DFT results

| Formula | System | Method | Remark | Result |
|---|---|---|---|---|
| shorted capacitor of wurtzite Al0.67Sc0.33N (0001) on Pt(111) and under Nb-ended NbN(111) | 8 cation planes thick, ordered alloy with zigzag chains of the rarer cation, fcc Pt and rock-salt NbN strained to fit the film, abrupt single-domain model, polarized away from the top interface | PBEsol on r²SCAN+rVV10 geometries | not checked against measurements; the top electrode is strained by up to 5.0% | Ez in the film (+z along the out-of-plane polarization) 5.2 MV/cm |
| tetragonal (P42/nmc) ZrO2 with Si on 3.12% of the cation sites and Sn on 3.12% of the cation sites | stress-free, one quasi-random Zr30SiSnO64 cell | DFT (LDA) | the same calculation in r2SCAN+rVV10 missed its lab check | total energy difference with respect to the polar Pca2_1 polymorph -28.7 meV per formula unit |
| reaction Ru(cymene)(chd)* → Ru(cyclo[C(CH(CH2)(CH3))CHCHC(CH3)CHCH])(chd)* + H* on Ru(10-15) precovered with 5.9 CO per nm² | 1.69 nm² cell, chd: 1,3-cyclohexadiene, cymene: p-cymene | harmonic transition-state theory on rev-vdW-DF2 | this method missed its lab check on clean surfaces' barriers; any barrier to entering the layer is left out; may be too fast, as any rise to the separated fragments isn't counted | decadic logarithm of the reactive sticking coefficient at 300 °C in the absence of blocking by the layer 0.0 |
| hydroxylated m-HfO2(-111) with 2.3 terminal OH, 2.3 bridging OH and 2.3 H2O per nm² | C atom (in C8H26N4Zr; bonded to 3 H and N; one of 8 alike) of reacted Zr(NMe2)4 (turned into C8H26N4Zr (with H2 from the slab, on O)), adsorbed at a surface density of 0.76 × 10¹⁴ per cm² | r²SCAN on r²SCAN+rVV10 geometries | other products may be lower | Bader charge on C in the ground state 0.34 e; q_Bader(C) with the core hole (hole charge included) -0.79 e; screening electrons gained by the adsorbate with the core hole (Bader count, which overstates charge transfer) 0.11; spread of initial-state C 1s binding-energy shifts over like sites (maximum minus minimum) 0.54 eV |